Relaxed structures from a DFT study of GaMe3 adsorbed on hydroxylated MgO(111), with 13.1 bridging OH per nm²

They can include metastable forms and reference structures, such as a clean host or a free molecule. Learned potentials proposed many of the starting structures, and made any amorphous part.

A slab (C3GaH33Mg36O48), relaxed in r2SCAN+rVV10 with the first 36 atoms held:
121
Lattice="10.2758 0 0 -5.1379 8.8991 0 0 0 30" pbc="T T F"
H 0.854 1.482 5
H 5.992 1.482 5
H 3.423 2.966 5
H 8.561 2.966 5
H 0.854 4.449 5
H 5.992 4.449 5
H -1.714 5.932 5
H 3.423 5.932 5
H 0.854 7.415 5
H 5.992 7.415 5
H -1.714 8.898 5
H 3.424 8.898 5
O 0.855 1.48 5.954
O 5.993 1.48 5.954
O 3.424 2.963 5.954
O 8.562 2.963 5.954
O 0.855 4.446 5.954
O 5.993 4.446 5.954
O -1.714 5.929 5.954
O 3.424 5.929 5.954
O 0.855 7.412 5.954
O 5.993 7.412 5.954
O -1.714 8.896 5.954
O 3.424 8.896 5.954
Mg 2.567 1.48 7.016
Mg 7.705 1.48 7.016
Mg -0.002 2.963 7.016
Mg 5.136 2.963 7.016
Mg 2.567 4.446 7.016
Mg 7.705 4.446 7.016
Mg -0.002 5.93 7.016
Mg 5.136 5.93 7.016
Mg -2.57 7.413 7.016
Mg 2.567 7.413 7.016
Mg -0.002 8.896 7.016
Mg 5.136 8.896 7.016
O 6.85 0.001 8.239
O 4.279 1.479 8.234
O 9.416 1.48 8.236
O 1.708 2.963 8.236
O 6.85 2.962 8.237
O -0.859 4.445 8.235
O 4.279 4.447 8.23
O 1.71 5.931 8.233
O 6.851 5.927 8.237
O -0.858 7.414 8.235
O 4.279 7.414 8.232
O -3.425 8.895 8.232
Mg 0.865 1.476 9.438
Mg 5.988 1.479 9.449
Mg 3.424 2.964 9.448
Mg 8.559 2.964 9.44
Mg 0.855 4.45 9.448
Mg 5.986 4.451 9.443
Mg 3.422 5.931 9.448
Mg 5.995 7.412 9.448
Mg 3.422 8.891 9.444
Mg -1.712 5.932 9.45
Mg 0.852 7.412 9.453
Mg -1.712 8.894 9.454
O 5.132 2.964 10.646
O 5.134 5.934 10.649
O -5.132 8.894 10.645
O 2.567 1.48 10.658
O 7.715 1.497 10.689
O -0.018 2.96 10.663
O 2.565 4.447 10.651
O 7.715 4.432 10.67
O -0.007 5.928 10.653
O -2.569 7.409 10.664
O 2.566 7.418 10.658
O 0.001 8.897 10.665
Mg -0.802 1.465 11.817
Mg 6.812 2.997 11.849
Mg 4.285 1.479 11.886
Mg 1.726 2.964 11.883
Mg -0.863 4.433 11.87
Mg 4.27 4.46 11.884
Mg 1.701 5.922 11.887
Mg 6.839 5.94 11.886
Mg -0.861 7.396 11.901
Mg 4.274 7.42 11.878
Mg -3.415 8.896 11.896
Mg 1.702 8.886 11.891
O 8.562 0.059 12.931
O 0.856 1.488 12.927
O 6.026 1.5 12.946
O 3.436 2.964 12.938
O 0.833 4.425 12.899
O 5.981 4.459 12.902
O -1.723 5.884 12.94
O 3.412 5.949 12.938
O 0.853 7.408 12.945
O 5.981 7.426 12.94
O -1.7 8.892 12.944
O 8.498 2.888 13.233
H 8.12 2.003 13.396
H 0.754 1.542 13.875
H 5.904 1.529 13.894
H 3.406 2.995 13.891
H 0.773 4.424 13.852
H 6.068 4.404 13.851
H -1.72 5.857 13.896
H 3.431 5.899 13.891
H 0.876 7.385 13.899
H 5.984 7.384 13.894
H 3.53 8.839 13.875
H -1.737 8.896 13.898
Ga -1.661 3.219 15.264
H -0.111 5.382 15.369
H 9.704 0.819 15.511
H 5.995 3.432 15.563
H 6.727 5.05 15.578
H 7.94 0.715 15.664
H 0.85 3.923 15.69
C -0.137 4.381 15.812
C 8.815 1.332 15.894
C 6.879 4.004 15.863
H -0.269 4.526 16.89
H 8.907 1.339 16.985
H 6.895 3.986 16.957

A slab (C3GaH33Mg36O48), relaxed in r2SCAN+rVV10 with the first 36 atoms held:
121
Lattice="10.2758 0 0 -5.1379 8.8991 0 0 0 30" pbc="T T F"
H 0.854 1.482 5
H 5.992 1.482 5
H 3.423 2.966 5
H 8.561 2.966 5
H 0.854 4.449 5
H 5.992 4.449 5
H -1.714 5.932 5
H 3.423 5.932 5
H 0.854 7.415 5
H 5.992 7.415 5
H -1.714 8.898 5
H 3.424 8.898 5
O 0.855 1.48 5.954
O 5.993 1.48 5.954
O 3.424 2.963 5.954
O 8.562 2.963 5.954
O 0.855 4.446 5.954
O 5.993 4.446 5.954
O -1.714 5.929 5.954
O 3.424 5.929 5.954
O 0.855 7.412 5.954
O 5.993 7.412 5.954
O -1.714 8.896 5.954
O 3.424 8.896 5.954
Mg 2.567 1.48 7.016
Mg 7.705 1.48 7.016
Mg -0.002 2.963 7.016
Mg 5.136 2.963 7.016
Mg 2.567 4.446 7.016
Mg 7.705 4.446 7.016
Mg -0.002 5.93 7.016
Mg 5.136 5.93 7.016
Mg -2.57 7.413 7.016
Mg 2.567 7.413 7.016
Mg -0.002 8.896 7.016
Mg 5.136 8.896 7.016
O 6.849 -0.001 8.232
O -0.857 1.484 8.237
O 4.281 1.48 8.234
O 1.711 2.965 8.237
O 6.848 2.963 8.235
O -0.857 4.447 8.235
O 4.275 4.446 8.239
O 1.712 5.929 8.237
O 6.848 5.928 8.233
O -0.856 7.411 8.236
O 4.279 7.412 8.232
O -3.427 8.896 8.23
Mg 8.561 -0.001 9.449
Mg 0.854 1.472 9.443
Mg 3.427 2.961 9.449
Mg 0.855 4.445 9.44
Mg -1.718 5.928 9.448
Mg 3.429 5.931 9.444
Mg 0.853 7.424 9.438
Mg 5.992 7.411 9.448
Mg -1.715 8.896 9.448
Mg 5.993 1.483 9.454
Mg 8.558 2.965 9.451
Mg 5.994 4.445 9.453
O 2.569 1.476 10.646
O 2.565 7.421 10.645
O 5.133 8.892 10.649
O 7.708 1.484 10.664
O 0.006 2.979 10.671
O 5.134 2.966 10.665
O 2.548 4.447 10.689
O 7.709 4.442 10.653
O 0.01 5.918 10.663
O 5.132 5.926 10.658
O -2.57 7.411 10.65
O -0.001 8.896 10.659
Mg 1.7 2.915 11.849
Mg 1.697 5.986 11.819
Mg 6.843 0.007 11.897
Mg 4.278 1.485 11.886
Mg 9.413 1.467 11.886
Mg 6.865 2.969 11.901
Mg -0.844 4.449 11.87
Mg 4.293 4.444 11.891
Mg -3.416 5.926 11.887
Mg -0.866 7.425 11.883
Mg 4.277 7.405 11.878
Mg -3.433 8.881 11.885
O 3.417 0.007 12.938
O 0.85 1.464 12.902
O 5.989 1.494 12.944
O -1.671 2.98 12.942
O 3.389 2.983 12.947
O 5.997 4.448 12.945
O -1.685 5.922 12.898
O 3.371 5.9 12.93
O 0.847 7.41 12.928
O 5.982 7.394 12.938
O 3.418 8.88 12.94
O 0.952 4.429 13.234
H 1.908 4.543 13.398
H 8.592 0.004 13.894
H 6.004 1.461 13.898
H 0.848 1.567 13.851
H 3.425 2.861 13.894
H -1.65 2.995 13.897
H 6.006 4.479 13.899
H -1.653 5.875 13.851
H 3.426 6.045 13.874
H 0.852 7.297 13.877
H -4.26 7.434 13.891
H -1.733 8.864 13.891
Ga 0.609 4.364 15.266
H -2.024 4.713 15.405
H -0.124 1.832 15.547
H 2.202 6.453 15.537
H 1.648 1.954 15.59
H 3.144 4.953 15.633
H -1.189 6.26 15.665
C -1.124 5.178 15.819
C 0.715 2.461 15.861
C 2.187 5.418 15.895
H -1.173 5.026 16.903
H 0.689 2.48 16.956
H 2.158 5.468 16.987

A slab (C3GaH33Mg36O48), relaxed in r2SCAN+rVV10 with the first 36 atoms held:
121
Lattice="10.2758 0 0 -5.1379 8.8991 0 0 0 30" pbc="T T F"
H 0.854 1.482 5
H 5.992 1.482 5
H 3.423 2.966 5
H 8.561 2.966 5
H 0.854 4.449 5
H 5.992 4.449 5
H -1.714 5.932 5
H 3.423 5.932 5
H 0.854 7.415 5
H 5.992 7.415 5
H -1.714 8.898 5
H 3.424 8.898 5
O 0.855 1.48 5.954
O 5.993 1.48 5.954
O 3.424 2.963 5.954
O 8.562 2.963 5.954
O 0.855 4.446 5.954
O 5.993 4.446 5.954
O -1.714 5.929 5.954
O 3.424 5.929 5.954
O 0.855 7.412 5.954
O 5.993 7.412 5.954
O -1.714 8.896 5.954
O 3.424 8.896 5.954
Mg 2.567 1.48 7.016
Mg 7.705 1.48 7.016
Mg -0.002 2.963 7.016
Mg 5.136 2.963 7.016
Mg 2.567 4.446 7.016
Mg 7.705 4.446 7.016
Mg -0.002 5.93 7.016
Mg 5.136 5.93 7.016
Mg -2.57 7.413 7.016
Mg 2.567 7.413 7.016
Mg -0.002 8.896 7.016
Mg 5.136 8.896 7.016
O 1.712 0.001 8.239
O 4.278 1.48 8.237
O 9.417 1.479 8.234
O 1.712 2.963 8.237
O 6.846 2.962 8.236
O -0.859 4.447 8.23
O 4.279 4.445 8.235
O 1.713 5.927 8.237
O 6.848 5.931 8.233
O -0.858 7.414 8.232
O 4.28 7.414 8.235
O 1.713 8.895 8.232
Mg 0.851 1.479 9.449
Mg 6.003 1.476 9.438
Mg 3.422 2.964 9.44
Mg 8.562 2.964 9.448
Mg 0.848 4.451 9.443
Mg 5.993 4.45 9.448
Mg -1.716 5.931 9.448
Mg 0.857 7.412 9.448
Mg -1.716 8.891 9.445
Mg 3.426 5.932 9.45
Mg 5.99 7.412 9.453
Mg 3.426 8.894 9.454
O -0.006 2.963 10.646
O -0.004 5.934 10.649
O 0.006 8.894 10.645
O 2.577 1.497 10.689
O 7.705 1.48 10.658
O 5.12 2.96 10.663
O 2.577 4.432 10.67
O 7.704 4.447 10.65
O 5.131 5.928 10.653
O -2.572 7.418 10.658
O 2.569 7.409 10.664
O -5.136 8.897 10.665
Mg 4.336 1.465 11.819
Mg 1.675 2.997 11.848
Mg -0.852 1.479 11.886
Mg 6.863 2.964 11.883
Mg 4.275 4.433 11.87
Mg -0.868 4.46 11.884
Mg 1.702 5.94 11.886
Mg 6.84 5.922 11.886
Mg -0.864 7.419 11.878
Mg 4.277 7.396 11.901
Mg -3.435 8.885 11.891
Mg 1.723 8.896 11.897
O 3.424 0.057 12.93
O 0.889 1.501 12.947
O 5.994 1.488 12.928
O -1.702 2.964 12.938
O 5.971 4.426 12.897
O 0.843 4.458 12.902
O -1.725 5.948 12.938
O 3.416 5.884 12.942
O 0.844 7.425 12.94
O 5.991 7.408 12.945
O 3.438 8.892 12.944
O 3.361 2.888 13.234
H 2.977 2.006 13.399
H 0.764 1.529 13.894
H 5.893 1.541 13.876
H 8.543 2.995 13.891
H 0.933 4.407 13.851
H 5.913 4.423 13.85
H -1.708 5.899 13.891
H 3.419 5.858 13.897
H -4.262 7.385 13.899
H 0.845 7.383 13.894
H -1.613 8.838 13.875
H 3.401 8.895 13.898
Ga 3.482 3.218 15.266
H 5.088 5.334 15.412
H 4.509 0.799 15.536
H 1.646 5.109 15.544
H 2.739 0.725 15.635
H 0.875 3.509 15.592
H 6.021 3.843 15.657
C 5.049 4.319 15.819
C 3.618 1.325 15.895
C 1.777 4.069 15.861
H 4.946 4.428 16.904
H 3.677 1.326 16.987
H 1.808 4.087 16.955
